At the HSE06@PBE level, the (010) surface of GeSiO4 (P21/c) (8.7 Å film) shows an E_vac − E_VBM of 9.81 eV.
According to DFT-LDA, a (112̄0) slab of Sn₂Si₃C₄Ge (No. 156) (film 6.9 angstroms in thickness) has a workfunction of 4.57 eV.
According to HSE06@PBE, a (001) slab of tetragonal BaO₂ (film 10.3 angstroms in thickness) has an E_vac − E_VBM of 5.68 eV.
At the DFT (PBE) level, Sc substituting for Ti (site 2 of 3) in TiSiC2 (P3m1) (1 in 9) shows a length of lattice vector a of 3.212 Å, a c of 16.07 Å, a mean dopant–neighbour distance over the 4 closest atoms of 2.182 Å and a volume change per atom of 1.086 %.